DFT results

LaRu2GeC [Cmcm] by r2SCAN => ρλ along the worst axis 27.3 ×10⁻¹⁶ Ω m²
Rb3CdPb4 [Pmmn] by r2SCAN => ρλ along the worst axis 353 ×10⁻¹⁶ Ω m²
Sr2IrInC [P4/mmm] by r2SCAN => ρλ along the worst axis 19.5 ×10⁻¹⁶ Ω m²
Zr-Pd-Zn compound Zr5PdZn4 [P4/mmm, No. 123] by r2SCAN => ρλ along the worst axis 54.7 ×10⁻¹⁶ Ω m², transport spin polarization 6 %
Ti-V-Ni compound TiVNi6 [P-6m2, No. 187] by r2SCAN => ρλ along the worst axis 27.0 ×10⁻¹⁶ Ω m², transport spin polarization 32 %
Ti-Rh-Au compound Ti2Rh2Au [P4/mbm, No. 127] by r2SCAN => ρλ along the worst axis 15.2 ×10⁻¹⁶ Ω m²
La4SbP2Se [P2/m, No. 10] by r²SCAN+rVV10 => ρλ along the worst axis 31.9 ×10⁻¹⁶ Ω m²
Sm-Pd-Al compound SmPd2Al3 [P6/mmm, No. 191] by r2SCAN => ρλ along the worst axis 14.3 ×10⁻¹⁶ Ω m²
Eu-Tl compound EuTl2 [P63/mmc, No. 194] by r2SCAN => ρλ along the worst axis 82.7 ×10⁻¹⁶ Ω m²
yttrium palladium silicide Y3PdSi3 [C2/m, No. 12] by r2SCAN => ρλ along the worst axis 39.2 ×10⁻¹⁶ Ω m²
Y6Si2Se3S [C2/m, No. 12] by r2SCAN => ρλ along the worst axis 26.8 ×10⁻¹⁶ Ω m²
Ni-Pt compound Ni2Pt [C2/m, No. 12] by r2SCAN => ρλ along the worst axis 9.22 ×10⁻¹⁶ Ω m², transport spin polarization 32 %